| formula | symmetry | system | method | result |
|---|---|---|---|---|
| Mg$_3$Nb$_2$O$_8$ | C2/c | - | r2SCAN+U | Γ$_{4ph}$/Γ$_{total}$ of heat-carrying phonons at 300 K (r2SCAN+U, BTE) 6.0 % |
| SrCu3Sn4O12 | Im-3 | - | r2SCAN+U+rVV10 | Γ$_{4ph}$/Γ$_{total}$ of heat-carrying phonons at 300 K (r2SCAN+U, BTE) 4.5 % |
| Cu2MgSiO5 | C2/m | temperature: 300 | r2SCAN+U | Γ$_{4ph}$/Γ$_{total}$ of heat-carrying phonons at 300 K (r2SCAN+U, BTE) 9.3 %; phonon mean free path at 50% cumulative lattice thermal conductivity at 300 K (BTE, r2SCAN+U) 56.3 nm |
| orthorhombic perovskite scandium chromite | - | temperature: 300 | r2SCAN+U | Γ$_{4ph}$/Γ$_{total}$ of heat-carrying phonons at 300 K (r2SCAN+U, BTE) 15.9 %; phonon mean free path at 50% cumulative lattice thermal conductivity at 300 K (BTE, r2SCAN+U) 21.8 nm |
| orthorhombic copper germanate | - | - | r2SCAN+U+rVV10 | Γ$_{4ph}$/Γ$_{total}$ of heat-carrying phonons at 300 K (r2SCAN+U, BTE) 18.0 %; phonon mean free path at 50% cumulative lattice thermal conductivity at 300 K (BTE, r2SCAN+U) 16.7 nm |
| LiAl(CO3)2 | R-3 | - | r2SCAN+U | Γ$_{4ph}$/Γ$_{total}$ of heat-carrying phonons at 300 K (r2SCAN+U, BTE) 17.0 % |
| MgMo$_2$O$_4$ | Fd-3m | temperature: 300 | r2SCAN+U | Γ$_{4ph}$/Γ$_{total}$ of heat-carrying phonons at 300 K (r2SCAN+U, BTE) 3.1 %; phonon mean free path at 50% cumulative lattice thermal conductivity at 300 K (BTE, r2SCAN+U) 117.0 nm |
| Ga$_4$O$_9$V$_2$ | C2/m | temperature: 300 | r2SCAN+U | Γ$_{4ph}$/Γ$_{total}$ of heat-carrying phonons at 300 K (r2SCAN+U, BTE) 4.3 %; phonon mean free path at 50% cumulative lattice thermal conductivity at 300 K (BTE, r2SCAN+U) 93.7 nm |
| ZrVCl6 | P-31c | - | r2SCAN+U+rVV10 | Γ$_{4ph}$/Γ$_{total}$ of heat-carrying phonons at 300 K (r2SCAN+U, BTE) 13.0 %; phonon mean free path at 50% cumulative lattice thermal conductivity at 300 K (BTE, r2SCAN+U) 15.4 nm |
| Fe$_2$O$_7$Ti$_2$ | P-1 | temperature: 300 | r2SCAN+U | Γ$_{4ph}$/Γ$_{total}$ of heat-carrying phonons at 300 K (r2SCAN+U, BTE) 5.0 %; phonon mean free path at 50% cumulative lattice thermal conductivity at 300 K (BTE, r2SCAN+U) 38.3 nm |
| O$_4$Ti$_2$V | C2/m | temperature: 300 | r2SCAN+U | Γ$_{4ph}$/Γ$_{total}$ of heat-carrying phonons at 300 K (r2SCAN+U, BTE) 3.3 %; phonon mean free path at 50% cumulative lattice thermal conductivity at 300 K (BTE, r2SCAN+U) 42.6 nm |
| CuO$_3$Ta | C2/m | - | r2SCAN+U | Γ$_{4ph}$/Γ$_{total}$ of heat-carrying phonons at 300 K (r2SCAN+U, BTE) 19.7 % |